compound & symmetry & functional & remark & result \\
\hline
tetragonal WCu$_{2}$Al & P4/mmm, tetragonal & PET-OMat-S (machine-learned potential) & without LO-TO splitting & top zone-centre optical mode 292 cm⁻¹ \\
Fe3Ir13 & Amm2 & DFT (r2SCAN) & - & density of states within about 0.4 eV of the Fermi energy 0.884 states/eV per atom; degree of spin polarisation around E$_{F}$ 0.88 %; shear modulus (VRH average) 181.1 GPa; polycrystalline Young's modulus (Hill) 456.8 GPa; maximum local spin moment 3.252 Bohr magnetons; Voigt-Reuss-Hill Poisson ratio ν$_{VRH}$ 0.262 \\
tetragonal WPd$_{4}$ & I4/m, tetragonal & EAM (force field) & - & c$_{44}$ 58.98 GPa; Voigt-Reuss-Hill Poisson ratio ν$_{VRH}$ 0.397; polycrystalline longitudinal elastic wave velocity v$_{l}$ 3.981 km/s; transverse elastic wave velocity in the polycrystal 1.647 km/s; θ$_{D}$^el 222.3 K \\
monoclinic C$_{3}$H$_{3}$BrN$_{2}$O$_{3}$ & P2$_{1}$/m, monoclinic & HSE06+D3 & - & distance from oxygen to the closest atom in its first coordination shell 1.221 angstrom; longest O–X distance (X = first-shell neighbor) 1.440 angstrom \\